Calculated properties

| crystal | space group | theory | result |
|---|---|---|---|
| C6H8N2O2S | P-1 | r2SCAN+rVV10 | electron occupation of the 2p subshell per carbon atom 2.6; centroid of the occupied C 2p PDOS (E_VBM = 0) -5.28 eV; electron occupation of the 1s subshell per hydrogen atom 0.7; centroid of the occupied H 1s PDOS (E_VBM = 0) -5.14 eV; electron occupation of the 2p subshell per oxygen atom 4.6; centroid of the occupied O 2p PDOS (E_VBM = 0) -3.53 eV |
| RbGeIO6 | P312 | r²SCAN | electron occupation of the 4p subshell per rubidium atom 6.0; centroid of the occupied Rb 4p PDOS (E_VBM = 0) -7.43 eV; electron occupation of the 4s subshell per germanium atom 0.6; centroid of the occupied Ge 4s PDOS (E_VBM = 0) -7.28 eV; electron occupation of the 4p subshell per germanium atom 1.0; centroid of the occupied Ge 4p PDOS (E_VBM = 0) -4.11 eV |
| KCaTbBr6 | P-31c | r2SCAN+rVV10 | electron occupation of the 3p subshell per potassium atom 6.0; centroid of the occupied K 3p PDOS (E_VBM = 0) -11.58 eV; electron occupation of the 5d subshell per terbium atom 1.7; electron occupation of the 4p subshell per bromine atom 5.6; centroid of the occupied Br 4p PDOS (E_VBM = 0) -1.03 eV |
| Ti2PtCu3 | Fddd | r²SCAN | electron occupation of the 3d subshell per titanium atom 3.0; Ti 3d-band center vs. EF (occupied states) -2.19 eV; electron occupation of the 5d subshell per platinum atom 8.9; Pt 5d-band center vs. EF (occupied states) -4.31 eV; electron occupation of the 3d subshell per copper atom 9.7; Cu 3d-band center vs. EF (occupied states) -3.44 eV |
| Yb7Co4InGe12 | P4/m | r²SCAN | electron occupation of the 4p subshell per germanium atom 2.7; Ge 4p-band center vs. EF (occupied states) -3.05 eV |
| Nb2NiRuSn2 | I-42d | r²SCAN | electron occupation of the 5s subshell per tin atom 1.3; centroid of the occupied Sn 5s PDOS (E_VBM = 0) -7.95 eV; electron occupation of the 5p subshell per tin atom 2.9; centroid of the occupied Sn 5p PDOS (E_VBM = 0) -2.88 eV |
| K6Te2Se | Immm | r2SCAN+rVV10 | electron occupation of the 3p subshell per potassium atom 6.0; centroid of the occupied K 3p PDOS (E_VBM = 0) -13.37 eV; electron occupation of the 5s subshell per tellurium atom 1.8; centroid of the occupied Te 5s PDOS (E_VBM = 0) -8.68 eV; electron occupation of the 5p subshell per tellurium atom 5.4; centroid of the occupied Te 5p PDOS (E_VBM = 0) -0.24 eV |
| Sr2CaRh3O8 | R3m | r²SCAN | electron occupation of the 4d subshell per rhodium atom 7.2; centroid of the occupied Rh 4d PDOS (E_VBM = 0) -2.76 eV; electron occupation of the 2p subshell per oxygen atom 5.0; centroid of the occupied O 2p PDOS (E_VBM = 0) -3.94 eV |
| In5Bi | R32 | r²SCAN | electron occupation of the 5s subshell per indium atom 1.4; In 5s-band center vs. EF (occupied states) -4.48 eV; electron occupation of the 5p subshell per indium atom 1.6; In 5p-band center vs. EF (occupied states) -3.60 eV; electron occupation of the 6s subshell per bismuth atom 1.8; Bi 6s-band center vs. EF (occupied states) -10.62 eV |
| HfTa(PO4)3 | R3c | r²SCAN | electron occupation of the 5d subshell per hafnium atom 1.7; centroid of the occupied Hf 5d PDOS (E_VBM = 0) -3.87 eV; electron occupation of the 5d subshell per tantalum atom 2.3; centroid of the occupied Ta 5d PDOS (E_VBM = 0) -4.62 eV; electron occupation of the 3p subshell per phosphorus atom 1.0; centroid of the occupied P 3p PDOS (E_VBM = 0) -5.16 eV |
| BaPd2SnS4 | C2 | r²SCAN | electron occupation of the 5p subshell per barium atom 6.0; centroid of the occupied Ba 5p PDOS (E_VBM = 0) -12.63 eV; electron occupation of the 4d subshell per palladium atom 9.0; centroid of the occupied Pd 4d PDOS (E_VBM = 0) -2.58 eV; electron occupation of the 5s subshell per tin atom 1.3; centroid of the occupied Sn 5s PDOS (E_VBM = 0) -7.86 eV |
| Li3PaTi2Te6 | C2/m | r2SCAN+rVV10 | electron occupation of the 6d subshell per protactinium atom 2.9; electron occupation of the 5f subshell per protactinium atom 1.8; Pa 5f-band center vs. EF (occupied states) -1.44 eV; electron occupation of the 3d subshell per titanium atom 2.8; Ti 3d-band center vs. EF (occupied states) -1.71 eV; electron occupation of the 5s subshell per tellurium atom 1.7 |